Simulation summary

Q: What does rev-vdW-DF2 give for Zr(N(CH3)2)3 adsorbed on Si-terminated ZrSi2(021) (axes c < a < b)?
A: The minimum adsorbate–surface Zr–Si distance is 2.80 Å, the nearest-neighbor distance from adsorbate Zr to surface Zr is 3.20 Å, the minimum adsorbate–surface N–Si distance is 1.89 Å, the r_max(Zr–N), adsorbate-internal bonds is 2.40 Å and the r_max(C–N), adsorbate-internal bonds is 1.48 Å.

Task: estimate the r2SCAN+rVV10 result for Zr(NEtMe)4 adsorbed on bare C54-TiSi2(001) (undissociated, 0.64 molecules/nm²) (remark: the thin slab distorts; the surface is metastable, as it has a lower form; a bond of the surface opens).
Answer: shortest Zr-Si bond length between adsorbate and surface 2.70 Å, shortest N-Ti bond length between adsorbate and surface 2.16 Å, largest adsorption-induced change in Zr-N bond length 0.250 Å, largest adsorption-induced change in C-N bond length 0.046 Å and largest adsorption-induced change in C-H bond length -0.015 Å

Q: What does r2SCAN+rVV10 give for ZrCl4 on an unpassivated Si(100) wafer surface, p(2×2) with buckled dimers (undissociated, 0.85 molecules/nm²) (remark: partly dissociated, with a bond stretched by over 18%; at best metastable, as a reacted form is lower in r2SCAN+rVV10)?
A: The shortest Zr-Si bond length between adsorbate and surface is 2.74 Å, the shortest Cl-Si bond length between adsorbate and surface is 2.17 Å and the largest adsorption-induced change in Zr-Cl bond length is 0.457 Å.